First-principles data

Task: estimate the GGA-PBEsol result for Ba1 Ca1 Cl1 P1 (space group #160).
Answer: K0 34 GPa

Q: What does GGA-PBEsol give for Rb2 Sb2 Sn1 (space group #72)?
A: The K0 is 15 GPa.

Task: estimate the GGA-PBEsol result for Mo3 Ni2 W3 (space group #99).
Answer: K0 279 GPa

Q: What does r²SCAN give for Lu2 Mg1 S3 (space group #164)?
A: The K0 is 94 GPa.

Task: estimate the MACE-MPA-0 (machine-learned potential) result for Pb2SnNb3O9 (space group Cmmm).
Answer: K0 183 GPa

Q: What does PET-OMat-S (machine-learned potential) give for N1 Ta8 (space group #136)?
A: The K0 is 208 GPa.

Q: What does PET-OMAD-S (machine-learned potential) give for Cd1 Hg2 S5 Zn2 (space group #20)?
A: The K0 is 65 GPa.

Task: estimate the PET-MAD-S 1.6 (machine-learned potential) result for NbRuSi (space group P-62m).
Answer: K0 212 GPa

Task: estimate the BEEF-vdW result for Cs1 P1 Zn1 (space group #187).
Answer: K0 32 GPa

Task: estimate the MACE-MPA-0 (machine-learned potential) result for Co1 Nb4 Pt3 Si4 (space group #6).
Answer: K0 260 GPa

Task: estimate the GGA-PBEsol result for Na3 Sb1 Te4 (space group #217).
Answer: K0 19 GPa

Q: What does SevenNet-l3i5 (machine-learned potential) give for Co1 Ge3 Pd3 Ti2 (space group #38)?
A: The K0 is 158 GPa.